First-principles data

r2SCAN run on Sc2Zr3In3 (Pmmm) finished: plasma frequency = 2.21 eV, rms Fermi velocity = 2.22 ×10⁵ m/s, resistivity times mean free path = 25.0 ×10⁻¹⁶ Ω m², lowest plasma frequency = 1.90 eV, highest plasma frequency = 2.61 eV, resistivity times mean free path along best axis = 19.4 ×10⁻¹⁶ Ω m²
r2SCAN run on C1 Co2 Si1 Zr1 (Cmcm) finished: plasma frequency = 1.65 eV, rms Fermi velocity = 2.09 ×10⁵ m/s, resistivity times mean free path = 40.8 ×10⁻¹⁶ Ω m², lowest plasma frequency = 1.23 eV, highest plasma frequency = 1.88 eV, resistivity times mean free path along best axis = 30.9 ×10⁻¹⁶ Ω m²
r2SCAN run on B4 Co2 Mo1 (Immm) finished: plasma frequency = 3.93 eV, rms Fermi velocity = 4.31 ×10⁵ m/s, resistivity times mean free path = 14.6 ×10⁻¹⁶ Ω m², lowest plasma frequency = 3.31 eV, highest plasma frequency = 4.54 eV, resistivity times mean free path along best axis = 11.4 ×10⁻¹⁶ Ω m²
r2SCAN run on Ag2AuTe3 (Immm) finished: plasma frequency = 5.89 eV, rms Fermi velocity = 8.24 ×10⁵ m/s, resistivity times mean free path = 12.1 ×10⁻¹⁶ Ω m², lowest plasma frequency = 5.08 eV, highest plasma frequency = 6.50 eV, resistivity times mean free path along best axis = 10.2 ×10⁻¹⁶ Ω m²
r2SCAN run on B2 C2 Gd1 (P4/mbm) finished: plasma frequency = 4.53 eV, rms Fermi velocity = 6.97 ×10⁵ m/s, resistivity times mean free path = 17.6 ×10⁻¹⁶ Ω m², lowest plasma frequency = 4.33 eV, highest plasma frequency = 4.91 eV, resistivity times mean free path along best axis = 13.7 ×10⁻¹⁶ Ω m²
r2SCAN run on Ni1 Pd1 Rh1 Zr1 (Pmmm) finished: plasma frequency = 4.24 eV, rms Fermi velocity = 3.88 ×10⁵ m/s, resistivity times mean free path = 12.9 ×10⁻¹⁶ Ω m², lowest plasma frequency = 3.96 eV, highest plasma frequency = 4.45 eV, resistivity times mean free path along best axis = 11.4 ×10⁻¹⁶ Ω m²
r2SCAN+rVV10 run on Ba5InI4 (I4/m) finished: plasma frequency = 1.80 eV, rms Fermi velocity = 4.09 ×10⁵ m/s, resistivity times mean free path = 63.0 ×10⁻¹⁶ Ω m², lowest plasma frequency = 1.63 eV, highest plasma frequency = 2.11 eV, resistivity times mean free path along best axis = 48.4 ×10⁻¹⁶ Ω m²
r2SCAN run on LaZrNi2As2 (P-3m1) finished: plasma frequency = 3.24 eV, rms Fermi velocity = 3.36 ×10⁵ m/s, resistivity times mean free path = 17.3 ×10⁻¹⁶ Ω m², lowest plasma frequency = 2.53 eV, highest plasma frequency = 3.54 eV, resistivity times mean free path along best axis = 15.0 ×10⁻¹⁶ Ω m²
r2SCAN run on Ir1 Rh1 W2 (Pmm2) finished: plasma frequency = 6.49 eV, rms Fermi velocity = 6.09 ×10⁵ m/s, resistivity times mean free path = 7.51 ×10⁻¹⁶ Ω m², lowest plasma frequency = 6.12 eV, highest plasma frequency = 7.09 eV, resistivity times mean free path along best axis = 6.28 ×10⁻¹⁶ Ω m²
r2SCAN run on Pd2 Rh1 Sc5 (Pbam) finished: plasma frequency = 2.15 eV, rms Fermi velocity = 2.35 ×10⁵ m/s, resistivity times mean free path = 27.2 ×10⁻¹⁶ Ω m², lowest plasma frequency = 1.76 eV, highest plasma frequency = 2.68 eV, resistivity times mean free path along best axis = 19.7 ×10⁻¹⁶ Ω m²
r2SCAN run on Ir1 Ni2 Sr1 (R3m) finished: plasma frequency = 2.60 eV, rms Fermi velocity = 2.53 ×10⁵ m/s, resistivity times mean free path = 31.9 ×10⁻¹⁶ Ω m², lowest plasma frequency = 1.47 eV, highest plasma frequency = 3.01 eV, resistivity times mean free path along best axis = 23.0 ×10⁻¹⁶ Ω m²
r2SCAN run on Ca3 Ir1 N3 (Cmcm) finished: plasma frequency = 1.50 eV, rms Fermi velocity = 1.76 ×10⁵ m/s, resistivity times mean free path = 41.9 ×10⁻¹⁶ Ω m², lowest plasma frequency = 0.69 eV, highest plasma frequency = 1.77 eV, resistivity times mean free path along best axis = 29.5 ×10⁻¹⁶ Ω m²
r2SCAN run on Mg8RhGa2 (C2/m) finished: plasma frequency = 4.98 eV, rms Fermi velocity = 7.81 ×10⁵ m/s, resistivity times mean free path = 16.3 ×10⁻¹⁶ Ω m², lowest plasma frequency = 4.63 eV, highest plasma frequency = 5.18 eV, resistivity times mean free path along best axis = 15.3 ×10⁻¹⁶ Ω m²
r2SCAN run on Hf2 N3 S3 Ti4 (C2/c) finished: plasma frequency = 3.51 eV, rms Fermi velocity = 3.79 ×10⁵ m/s, resistivity times mean free path = 15.7 ×10⁻¹⁶ Ω m², lowest plasma frequency = 2.56 eV, highest plasma frequency = 3.94 eV, resistivity times mean free path along best axis = 12.8 ×10⁻¹⁶ Ω m²
r2SCAN run on Ni4 Sb12 Sr1 (Im-3) finished: plasma frequency = 3.66 eV, rms Fermi velocity = 4.13 ×10⁵ m/s, resistivity times mean free path = 16.8 ×10⁻¹⁶ Ω m²
r2SCAN run on Al1 Au1 Ba1 Zn2 (I4mm) finished: plasma frequency = 4.37 eV, rms Fermi velocity = 5.24 ×10⁵ m/s, resistivity times mean free path = 17.4 ×10⁻¹⁶ Ω m², lowest plasma frequency = 4.19 eV, highest plasma frequency = 4.46 eV, resistivity times mean free path along best axis = 15.2 ×10⁻¹⁶ Ω m²